Calculated properties

crystal & space group & case & functional & result & experiment \\
\hline
Al2Zn3MgAgLiO8 & P2 & - & DFT-r2SCAN & density ρ 4.63 g/cm³; formation energy ΔE_cp relative to the most competing phases 80 meV per atom; cohesive energy per atom 4.71 eV/atom & - \\
Cr2Sc2GeO11 & R-3 & - & r2SCAN+rVV10 & density ρ 2.99 g/cm³; formation energy ΔE_cp relative to the most competing phases 83 meV per atom; cohesive energy per atom 5.61 eV/atom & - \\
NiMn3Sb3 & Pnma & - & DFT-r2SCAN & density ρ 7.37 g/cm³; formation energy ΔE_cp relative to the most competing phases 113 meV per atom; cohesive energy per atom 3.32 eV/atom; electronic DOS g(E_F) 0.50 per eV per atom & - \\
TiMnO4 & Cmmm & - & r2SCAN+U & density ρ 4.68 g/cm³; formation energy ΔE_cp relative to the most competing phases 13 meV per atom & - \\
Hf3AlC2 & P-3m1 & - & DFT (LDA) & density ρ 11.48 g/cm³; formation energy ΔE_cp relative to the most competing phases 13 meV per atom; electronic DOS g(E_F) 0.28 per eV per atom & Hf3AlC2 (P63/mmc): density 10.65 g/cm³ (theoretical density from lattice parameters) \\
IrLaO3 & Pnma & - & DFT-r2SCAN & density ρ 9.89 g/cm³; formation energy ΔE_cp relative to the most competing phases 75 meV per atom; cohesive energy per atom 6.15 eV/atom & - \\
NbHf3O & Pm-3m & - & DFT-r2SCAN & density ρ 12.21 g/cm³; formation energy ΔE_cp relative to the most competing phases 87 meV per atom; cohesive energy per atom 6.76 eV/atom; electronic DOS g(E_F) 0.48 per eV per atom & - \\
AlGaCdSe4 & I-4 & - & r2SCAN+rVV10 & density ρ 4.89 g/cm³; formation energy ΔE_cp relative to the most competing phases 1 meV per atom; cohesive energy per atom 3.55 eV/atom & - \\
Ta12Au6N5 & C2/m & no spin & DFT-r2SCAN & density ρ 16.62 g/cm³; cohesive energy per atom 6.70 eV/atom; electronic DOS g(E_F) 0.433 per eV per atom & - \\
NbKO2 & P-62m & - & DFT-r2SCAN & density ρ 5.18 g/cm³; formation energy ΔE_cp relative to the most competing phases 128 meV per atom; cohesive energy per atom 5.46 eV/atom & - \\
NdSiC6 & P6/mmm & - & r2SCAN+D4 & density ρ 4.28 g/cm³; formation energy ΔE_cp relative to the most competing phases 37 meV per atom; electronic DOS g(E_F) 0.25 per eV per atom & - \\
Z-phase CrTaN & P4/nmm & - & DFT-r2SCAN & density ρ 12.30 g/cm³; formation energy ΔE_cp relative to the most competing phases 83 meV per atom; cohesive energy per atom 6.23 eV/atom; electronic DOS g(E_F) 0.30 per eV per atom & - \\
SiO2 & I-42d & - & DFT-r2SCAN & density ρ 2.23 g/cm³; formation energy ΔE_cp relative to the most competing phases 6 meV per atom; cohesive energy per atom 6.47 eV/atom & SiO2 (amorphous): density 2.27 g/cm³ (300 K); SiO2 (phase not stated): cohesive energy 6.43 eV per atom (heats of formation) \\
SnHgCu2Se3S & Cm & - & DFT-r2SCAN & density ρ 6.24 g/cm³; formation energy ΔE_cp relative to the most competing phases 11 meV per atom; cohesive energy per atom 3.10 eV/atom & - \\
Ti15SrC12O6 & P-31m & - & DFT-r2SCAN & density ρ 4.56 g/cm³; cohesive energy per atom 6.97 eV/atom; electronic DOS g(E_F) 0.099 per eV per atom & - \\
SbO3H & P-1 & - & r2SCAN+D4 & density ρ 5.04 g/cm³ & - \\
Y4Ca3S8 & C2/m & - & DFT-r2SCAN & density ρ 3.49 g/cm³; formation energy ΔE_cp relative to the most competing phases 21 meV per atom; cohesive energy per atom 5.48 eV/atom; electronic DOS g(E_F) 0.23 per eV per atom & - \\
In7ScO12 & R-3 & - & DFT-r2SCAN & density ρ 6.85 g/cm³; formation energy ΔE_cp relative to the most competing phases 26 meV per atom; cohesive energy per atom 4.82 eV/atom & - \\
TaAlCaSrO6 & I-4 & - & DFT-r2SCAN & density ρ 6.25 g/cm³; cohesive energy per atom 6.60 eV/atom & - \\
NbAlS2I5 & C2/m & - & rev-vdW-DF2 & density ρ 4.48 g/cm³; formation energy ΔE_cp relative to the most competing phases 18 meV per atom & - \\
Zr11Hg5N7 & R3m & - & DFT-r2SCAN & density ρ 9.43 g/cm³; formation energy ΔE_cp relative to the most competing phases 35 meV per atom; cohesive energy per atom 5.55 eV/atom; electronic DOS g(E_F) 0.39 per eV per atom & - \\
Ti2Hf5RbN8 & P-6m2 & - & DFT-r2SCAN & density ρ 10.17 g/cm³; cohesive energy per atom 6.72 eV/atom; electronic DOS g(E_F) 0.186 per eV per atom & - \\
In5IrY3 & P-62m & - & DFT-r2SCAN & density ρ 7.93 g/cm³; formation energy ΔE_cp relative to the most competing phases -26 meV per atom; cohesive energy per atom 4.20 eV/atom; electronic DOS g(E_F) 0.33 per eV per atom & - \\
Mo2WC2O2 & R-3m & - & DFT-r2SCAN & density ρ 9.31 g/cm³; formation energy ΔE_cp relative to the most competing phases 275 meV per atom; cohesive energy per atom 6.46 eV/atom; electronic DOS g(E_F) 0.21 per eV per atom & - \\
VTi3O6 & R-3 & - & DFT-r2SCAN & density ρ 4.68 g/cm³; formation energy ΔE_cp relative to the most competing phases 0 meV per atom; cohesive energy per atom 6.65 eV/atom; electronic DOS g(E_F) 0.20 per eV per atom & - \\
Hf6Ta3Sn4C6 & P-3m1 & - & DFT-r2SCAN & density ρ 12.03 g/cm³; cohesive energy per atom 7.10 eV/atom; electronic DOS g(E_F) 0.313 per eV per atom & - \\
ordered YSc0.5In0.5N2 & P2/c & - & DFT-r2SCAN & density ρ 6.13 g/cm³; formation energy ΔE_cp relative to the most competing phases 83 meV per atom; cohesive energy per atom 5.69 eV/atom & - \\
Y7Sc4ReN12 & P3m1 & - & r2SCANh & density ρ 6.17 g/cm³; formation energy ΔE_cp relative to the most competing phases 98 meV per atom & - \\
OsRu2MgSi4 & P-1 & - & r2SCAN+rVV10 & density ρ 7.85 g/cm³; formation energy ΔE_cp relative to the most competing phases -29 meV per atom; cohesive energy per atom 5.95 eV/atom & - \\
CuBiO2 & P21/m & - & optB86b-vdW & density ρ 7.79 g/cm³; formation energy ΔE_cp relative to the most competing phases 25 meV per atom & - \\
AsSe2 & C2 & - & optB86b-vdW & density ρ 5.13 g/cm³; formation energy ΔE_cp relative to the most competing phases 23 meV per atom & - \\
HfAgF7 & P21 & - & r2SCAN+rVV10 & density ρ 6.02 g/cm³; formation energy ΔE_cp relative to the most competing phases 67 meV per atom; cohesive energy per atom 4.53 eV/atom & - \\